amorphous gallium zinc oxide with an atomic Ga:Zn ratio of 5:1, O atom (bonded to 2 Ga and 2 Zn; 3.20 Å from the defect) at interstitial H (charge +1; as a hydroxyl; nearest metals Ga at 2.3 Å, Zn at 2.4 Å, Zn at 2.8 Å, Ga at 3.0 Å and Ga at 3.3 Å) by HSE06 on r²SCAN geometries (remark: such values missed their lab check; a learned potential made the glass) → NQCC C_Q for ¹⁷O -2.98 MHz
a shorted capacitor of polar (Pca21) Hf0.5Zr0.5O2 (001) between Ti-ended TiN(111) electrodes, 8 cation planes thick, ordered alloy, rock-salt TiN strained to fit the film, abrupt single-domain model, polarization counted from cubic fluorite, polarized from bottom to top, with one added O atom between cation planes 3 and 4 from the bottom, one per 79 Å², neutral cell by LDA on r²SCAN+rVV10 geometries (remark: not checked against measurements; the film became distorted at an interface) → ΔE_f(added O), O₂ reference at 0 K, uncorrected -3.17 eV